First-principles data

Compound; Symmetry; System; Method; Remark; Result
PF3 on the mixed nickel/silicon-terminated NiSi (111) surface; -; -; optB88-vdW//rev-vdW-DF2; the same calculation in rev-vdW-DF2 missed its lab check; "adsorption energy (negative if bound) -0.81 eV; formation energy (against HF(g), PH3(g) and H2(g)) -2.35 eV"
bare Ru(0001); -; "reaction HfCl4 → HfCl3* + Cl* at a full inhibitor layer of aniline (bound by aniline → C6H6N* + ½ H2; 1.9 per nm²), less one molecule per cell,, 1.57 nm² cell"; optB88-vdW//r2SCAN+rVV10; not checked against measurements; "transition-state energy (relative to the separated reactants) -2.36 eV; activation barrier (from the adsorbed state) 0.54 eV; shift of the transition-state energy by the inhibitor (inhibited less uninhibited surface, each at its best site) -0.12 eV; reaction energy (from the separated reactants to the adsorbed products) -2.46 eV"
coincidence interface of tetragonal MoSi2(110) with β-Si3N4(0001); -; 3:1 lattice match, 29.9° rotation, strains of 3.1% and 2.8% in Si3N4; RPBE; "the same calculation in r2SCAN missed its lab check; an idealized interface; a lower structure may exist"; "work of adhesion 1.76 J/m²; work of separation (each face keeping its interfacial atoms) 1.76 J/m²"
dissociation of adsorbed CH3O into HCHO* and H* on Si-terminated NbSi2(10-12); -; -; harmonic transition-state theory on optB88-vdW//rev-vdW-DF2; "the same calculation in rev-vdW-DF2 missed its lab check on barriers; the surface itself rearranges"; log10 of the backward rate constant in s⁻¹ (300 °C, per site at unit coverages) 1.3
cubic molybdenum; #229; random distribution of interstitial nitrogen, 12.0 defects per 100 lattice sites; r2SCAN on PBEsol geometries; -; density of states at the Fermi level 0.64 states/(eV atom)
magnesium cluster (n = 6) on a graphene support; -; most stable structure that is 3D or stands on the surface; r2SCAN+rVV10; -; "shortest Mg-Mg distance within the cluster 2.92 Å; shortest distance to a surface C atom 2.67 Å; net Hirshfeld spin moment on the cluster 1.0 μB; adhesion energy against the free cluster frozen in this shape (positive if bound) 1.21 eV"
amorphous In-Ga-Zn-O (In:Ga:Zn = 2:2:1); -; 28 In atoms, melt-quench model no. 5, without defects; r2SCAN; "not checked against measurements; a learned potential made the glass"; "standard deviation over atoms of the initial-state In 1s shift 0.31 eV; lowest initial-state In 1s binding-energy shift (relative to their mean) -0.55 eV; highest initial-state In 1s binding-energy shift (relative to their mean) 0.49 eV"
the gas-phase dissociative electron attachment e⁻ + EtCHO → CH3CH2CO⁻ + H; -; parent molecule: propanal; B2GP-PLYP-D3(BJ)//ωB97X-D3(BJ); not checked against measurements; thermochemical threshold energy at 0 K 3.40 eV
magnesium–zinc neutral-atom pair in isolation; -; pair energy minus the sum of the isolated-atom energies, lowest state found; scalar-relativistic Hartree-Fock; not checked against measurements; "interaction energy (1.8 Å apart) 4.779 eV; interaction energy (2 Å apart) 3.050 eV; interaction energy (2.2 Å apart) 1.833 eV; interaction energy (2.4 Å apart) 1.113 eV; interaction energy (2.6 Å apart) 0.703 eV; interaction energy (2.8 Å apart) 0.467 eV"
GaAs(110) with one OH adsorbed at each top-layer Ga site and one H at each top-layer As site; -; "Mo atom (in ClMoO2; bonded to 2 O and Cl, and to O of the surface) of the adsorbed product of the step O-H* + MoO2Cl2 → O-MoO2Cl* + HCl, surface coverage 0.74 nm⁻²"; HSE06 ΔSCF on r2SCAN+rVV10 geometries; "its lab check passed, but had no case like this; the surface is metastable, as it has a lower form; its calibration, in a metal, may not carry over; the product may have lower forms; less sure, as electrons probably drifted into a level that the hole pulls down; functionals disagree widely; less sure for a transition metal in a compound"; core-level Mo 3d5/2 binding energy (from the vacuum level of the adsorbate-free surface, calibrated to one measured line) 237.61 eV
the aqueous oxidation of the Si-Si bond of Si(SiH3)(SnH3)(OH)-SiH3 (a cluster model of SiGeSn) by H2O2; -; 3 further explicit waters, etchant at 1 mol/L, one-step oxidation; PBE0-D3(BJ)/SMD//B3LYP-D4; "this method missed its lab check; a lower path may exist"; "Gibbs energy barrier at 25 °C (largest rise from the reactants or any minimum reached first) 118.3 kJ/mol; log10 of the Eyring rate per bond in s⁻¹ (25 °C, 1 mol/L of etchant) -7.9"
tetragonal (P42/nmc) Hf0.5Zr0.5O2 with Y on 6.25% of the cation sites, Ge on 3.12% of the cation sites and compensating vacancies on 1.56% of the O sites; -; stress-free, one quasi-random Zr15Hf14Y2GeO63 cell; LDA; the same calculation in r2SCAN+rVV10 missed its lab check; "mean static permittivity (at fixed strain) 33.3; lowest principal static permittivity (at fixed strain) 22.8; middle principal static permittivity (at fixed strain) 35.8; highest principal static permittivity (at fixed strain) 41.3"
an O vacancy with added H near the interface of amorphous Al2O3 on bixbyite In2O3(001); -; 1.2 Å into the amorphous Al2O3 from interface 1; HSE06; "one site in one model; one charge is only metastable; the passivant doesn't stay bonded at the defect; includes a wider rearrangement of the stack; its depth differs with its charge; this method missed its lab check"; transition level above valence band of bixbyite In2O3 (+3/+1) 3.10 eV
thermal ALD of iridium from cyclopentadienylbis(ethylene)iridium(I) and H2O2 on Ir(111); -; doses: 10 Pa for 2 s then 100 Pa for 10 s, with 5 s purges; a mean-field microkinetic model on r2SCAN+rVV10//rev-vdW-DF2 (worse than guessing on published processes); "this model missed its lab check; the model has no sink for the precursor's carbon, so any that stays limits growth; no growth of Ir, with solid C favoured; that may be false, as this functional puts deposition too far uphill"; net Ir growth per cycle (100 °C) 0.00 atoms/nm²
amorphous ZrO2 between TiN(001) electrodes; -; "O atom (bonded to 2 Zr at 1.99 to 2.16 Å and 1 Ti at 2.03 Å; 2.0 Å into the amorphous ZrO2 from the electrode's outer plane) in a stack"; PBEsol ΔSCF on r2SCAN geometries; "atoms' shifts narrowly missed their lab check; one small model of the interface; the stack has a lower, rebuilt form; the oxide's binding energies are probably too high"; core-level O 1s binding energy (from the Fermi level, calibrated to one measured line) 530.51 eV
gaseous CoF(OH); -; name: fluoro(hydroxo)cobalt; r2SCAN-D4//ωB97X-D3(BJ); not checked against measurements; "adiabatic ionization energy 9.61 eV; vertical electron affinity 1.63 eV; adiabatic electron affinity 1.70 eV; anion vertical detachment energy 1.98 eV"
reaction of RhH(CO)4 with HI to form RhI(CO)4 and H2 in the gas phase; -; -; ωB97X-D3(BJ); -; "reaction entropy at 298 K and 1 bar -27.9 J/(mol K); zero-point contribution to the reaction enthalpy -6.9 kJ/mol"
electron-impact fragmentation of RhBr(CO)2 gas into the anion RhBr(CO)⁻ and the cation CO⁺; -; -; B2GP-PLYP-D3(BJ)//ωB97X-D3(BJ); not checked against measurements; thermochemical threshold energy at 0 K 13.02 eV
wurtzite-type GaN with strontium substituted on 12.5% and hafnium on 12.5% of the cation sites; -; zero pressure, one Ga36Sr6Hf6N48 SQS; LDA; not checked against measurements; "lattice constant a 3.300 Å; lattice constant c 5.266 Å"
otherwise H-passivated Si(001)-2×1 surface with Ge as the topmost atomic layer; -; "reaction GeH2* → Ge* + H2(g) (elimination from an adsorbed fragment; the group's H leaves with one of its own H atoms) bridging neighbouring atoms of two dimers in one row (Ge and Ge), 2.36 nm² slab cell"; ωB97M-V//r2SCAN+rVV10 with a CCSD(T) cluster correction; "not checked against measurements; a lower path may exist"; "activation barrier 1.81 eV; reverse barrier (from the adsorbed products) 1.22 eV"
interstitial H near the interface of amorphous Al2O3 on amorphous InGaZn4O7; -; 6.9 Å into the amorphous InGaZn4O7 from interface 2, bonded to 1 O at charge +1, bonded to 1 In + 1 Zn at charge -1; HISS; "one site in one model; one charge is only metastable; the glass itself may hold the carrier; includes a wider rearrangement of the stack; the same calculation in HSE06 missed its lab check"; transition level above valence band of amorphous InGaZn4O7 (+1/-1) 3.53 eV
rhombohedral-stacked WSe2 bilayer in the AbA BcB configuration; -; stacking written from the bottom layer up, anion sites capitalized, field-effect doping with two symmetric gates, 300 K electronic temperature, no relaxation upon doping, top vacuum referenced to bottom vacuum, both extrapolated to the midpoint between the two surface atomic planes; LDA; the same calculation in r2SCAN+rVV10 missed its lab check; "electrostatic potential step with 3×10¹³ holes per cm² -49.3 mV; electrostatic potential step with 1×10¹³ holes per cm² -61.3 mV; electrostatic potential step with 0.3×10¹³ holes per cm² -65.1 mV; electrostatic potential step with no carriers -66.7 mV; electrostatic potential step with 0.3×10¹³ electrons per cm² -62.5 mV; electrostatic potential step with 1×10¹³ electrons per cm² -53.7 mV"
Bi single atom on freestanding graphene with a V_6 hole (one C6 ring removed) edged by 6 substitutional O atoms; -; -; RPBE on r2SCAN+rVV10 geometries; the same calculation in r2SCAN+rVV10 missed its lab check; "binding energy (at its deepest site, against the free atom, positive if bound) -0.11 eV; energy relative to an adatom on the pristine sheet (at its deepest site) -0.01 eV"
InGaZnO4 (amorphous, quench rate = 270 K/ps); -; "Ga atom (bonded to 5 O; to 4 O without the defect; 3.52 Å from the defect) at an O vacancy holding two H (charge 0; as two H on metals; the missing O was bonded to 2 In and 2 Zn; nearest metals Zn at 1.8 Å, Zn at 2.0 Å, In at 2.2 Å, Ga at 3.4 Å and Ga at 3.5 Å)"; r2SCAN; "not checked against measurements; a learned potential made the glass; includes a lasting rearrangement of the glass; with the core hole its sign may differ"; "initial-state Ga 1s binding-energy shift (relative to its element's mean in the defect-free film) -0.52 eV; initial-state Ga 1s binding-energy shift (relative to the same atom without the defect) -0.38 eV"
trigonal tellurium; #152; Al at an interstitial site; DD-RSH-CAM; "a lower state may be missing; a further charge may be stable; this method missed its lab check"; lowest stable charge 0.00 e
4H-SiC; P63mc; Be on Si's site next to interstitial O, 4H polytype, charge -2, Cs symmetry; RPBE at r2SCAN's lattice; -; "bond length O-C (at the defect) 1.427 Å; bond length Be-O (at the defect) 1.542 Å"
cyclo[CH(Si)CHCHCHCH] adsorbed on Mo/Si-terminated tetragonal MoSi2(110); -; -; rev-vdW-DF2; -; "shortest bond from adsorbate Si to surface Si 2.28 Å; shortest bond from adsorbate Si to surface Mo 2.65 Å; shortest bond from adsorbate C to surface Mo 2.65 Å; Si-C bond length within the adsorbate 1.94 Å; longest C-C bond length within the adsorbate 1.50 Å"
Br⁻ + SbO⁺ ion-pair channel of gas-phase SbOBr under electron impact; -; -; CCSD(T)//ωB97X-D3(BJ); not checked against measurements; thermochemical threshold energy at 0 K 7.53 eV
gas-phase ligand exchange between Rh(CH2CHCH2)(CO)2 and AlH3 to form RhH(CO)2 and AlH2(CH2CHCH2); -; -; PW6B95-D3(BJ)//ωB97X-D3(BJ); not checked against measurements; reaction enthalpy at 298 K 84.2 kJ/mol
BPSG (Si28B6P4O75 model, Si:B:P = 14:3:2); -; reaction Si-O + NH3 → Si-NH2 + H-O of one molecule with one Si-O bond, for cleavage of one 1.65 Å bond chosen for its low final-state energy, with attack on Si bound to 4 O and the leaving-group O joining 1 P and 1 Si at 137°; r2SCAN+rVV10; "not checked against measurements; the glass is a bond-switching model"; energy of the molecule beside the bond before it reacts (relative to the free gas and the empty glass) -0.31 eV
beta-Si3N4; P63/m; C on N's site next to a vacancy of N, charge 0, on the N site with 3 Si at 1.73 Å and the N site with 3 Si at 1.73 to 1.74 Å, atom: C with 3 Si at 1.68 to 1.77 Å, part of the defect; HSE06 ΔSCF on r2SCAN geometries; such values missed their lab check; core-level C 1s binding-energy shift (relative to C on Si's site at charge 0) -7.72 eV
alpha-antimony telluride; -; Sb-site W; DD-RSH-CAM; this method missed its lab check; only stable charge 0.00 e